Computed values

We ran G0W0@r2SCAN on ZnInOF3 [Amm2] and found that its theoretical G₀W₀ QP energy gap taken as input to the ionization rates is 4.94 eV, its onset of fast hole impact ionization (II) in one-shot GW is 11.9 eV and its hot-electron lifetime 15 eV above the conduction band edge (G0W0) is 6.74 fs.

When Ni3ZnGe2 [P6/mmm, no. 191] is calculated with PBEsol, the density ρ is 7.83 g/cm^3, the E_compound − E_competing phases is 24 meV/atom and the DOS at the Fermi level is 0.59 per eV per atom.

We ran r2SCAN+rVV10 on HgTaS2 [R-3m, no. 166] and found that its bulk modulus B is 38 GPa.

We ran r2SCAN on IrPTe [P213] and found that its formation energy per atom is -0.6 eV/atom.

We ran r2SCAN on Ca3Hf2N4 [P-3m1, no. 164] and found that its density ρ is 6.48 g/cm^3, its E_compound − E_competing phases is 47 meV/atom, its atomisation energy per atom is 5.81 eV/atom and its DOS at the Fermi level is 0.19 per eV per atom.

When Li3SrTa4O12(2 1 1) [Im-3, no. 204] is calculated with r2SCAN+rVV10, the surface energy is 1.6 J/m2.

When orthorhombic perovskite potassium niobium oxide is calculated with G0W0@r2SCAN (with r2SCAN's spin-orbit coupling added), the theoretical direct QP gap (G₀W₀+SOC) is 4.48 eV and the theoretical minimum direct gap minus fundamental gap from G0W0 with spin-orbit coupling is 0.93 eV.

We ran r2SCAN on Fe2Al2SiTe2 [R-3m, no. 166] and found that its G is 19 GPa and its elastic modulus is 48 GPa.

When BeAl4Te7(3 0 -2) [P21, no. 4] is calculated with r2SCAN, the surface energy is 0.4 J/m2.

We ran r2SCAN on MgSb2Se2S2 [Pnma] and found that its atomic volume is 26 A^3/atom.

When Fe3Pd2 [I4/mmm, no. 139] is calculated with r2SCAN, the atomic volume is 13 A^3/atom.

When ScCuAl4 [I4/mmm, no. 139] is calculated with r2SCAN, the formation energy per atom is -0.4 eV/atom.